DFT results

Cu2C2N2SeS (Cm) by r²SCAN (remark: doubtful) -> electron band mass 1.09 m_e
FrGaS2 (C2/c), (001) surface, 10.9 Å film by r²SCAN -> surface formation energy 0.43 J m-2
Ta2Ni2GeSi (Pmc21), (110) surface, 9.8 Å film by r²SCAN -> surface formation energy 2.70 J m-2
FePt5 (C2/m, #12), Co replacing Pt (site 2 of 3), 1-in-40 replacement by r²SCAN (remark: doubtful: the cells may be in different spin or electronic states, so their differences needn't come from the stated change) -> average distance from the dopant site to its 12 nearest neighbors 2.741 angstrom, relative change in volume per atom -0.384 %
TlGaSe2 (I4/mcm) by GGA-PBEsol -> Hill shear modulus 16.59 GPa, E_VRH 42.69 GPa, elastic stiffness coefficient c11 49.86 GPa, elastic stiffness coefficient c12 20.76 GPa, elastic stiffness coefficient c13 18.79 GPa, elastic stiffness coefficient c33 92.32 GPa
Ir3Mn (P-6m2, #187), Mo replacing Mn, 1-in-9 replacement by mTASK -> D(E) averaged from about 0.4 eV below to about 0.4 eV above E_F 0.860 states/eV per atom
Au2Ca3Sr4(010) surface (C2/m, #12), 8.3 Å slab by GGA-PBEsol -> theoretical VBM–CBM gap 0.00 eV
ordered Cd0.4Zn0.6S0.6Se0.4 (Imm2, #44) by GGA-PBEsol -> unit-cell parameter a 3.969 angstrom, length of lattice vector b 3.988 angstrom, lattice parameter c 28.48 angstrom